Simulation summary

compound & system & theory & remark & result \\
\hline
Zn at an Ta site in a-Ta50Si20N30 & mean of the per-site values & PBEsol on r²SCAN geometries & not checked against measurements; a learned potential made the glass & E_sub (vs. bulk Zn and bulk Ta) 1.68 eV \\
As in place of one Rh atom 3.7 Å below the Rh(100) surface & - & r²SCAN+rVV10 on rescaled rev-vdW-DF2 geometries & the same calculation in rev-vdW-DF2 missed its lab check on pure metals & substitution energy E_sub with AsH3 gas minus 3/2 H2 as the As reservoir and solid Rh as the Rh reservoir -0.69 eV \\